First-principles data

TaTi₃Si₂ [Fmm2, #42] by PET-OMat-S (machine-learned potential) => G_Hill 99.45 GPa, modulus of elasticity (Hill average) 246.4 GPa, Poisson's ratio (Voigt–Reuss–Hill average) 0.239, polycrystalline longitudinal sound velocity 6.574 km s⁻¹, S-wave velocity of the polycrystalline material 3.852 km s⁻¹, Debye temperature derived from elastic moduli 507.6 K
tungstia (WO₃) [P-42₁m, #113], -2.4% axial strain along [001] at fixed cross-section by SOGGA11 => calculated bandgap 1.0 eV [experimental value: unstrained WO3 (phase not stated): band gap = 2.8 eV (indirect, approximate)]
CaCd [Fd-3m] by TPSS => electronic DOS in a window of about ±0.2 eV centered on the Fermi energy 0.188 states/eV per atom, mean carrier speed at the Fermi energy 5.087 10⁵ m/s
Ni8AgAu3 [P-6m2], on the lattice of Ni8AgIn3 by DFT-r2SCAN => magnetic moment per atom 0.4 Bohr magnetons per atom
TaNb₂Ni₂Al₇ [Cm, #8], ε_[010] = -3%, uniaxial by BEEF-vdW => electronic DOS in a window of about ±0.4 eV centered on the Fermi energy 0.610 states/eV per atom, E(ε) − E(0) 11.82 meV/atom, uniaxial stress σ (positive in tension) -8.595 GPa
Hf₂SnSSe₅ [P3m1, #156] by HSE06+D3(BJ) => calculated smallest direct gap 1.792 eV
Au₅In₂Sn₂ [P-3m1, #164] by DFT-PBEsol => enthalpy of formation -0.1 eV per atom
NbMo3Se7Te [P3m1], +2% biaxial strain in the (0001) plane by GFN1-xTB (tight binding) => V/N 20 Å³ per atom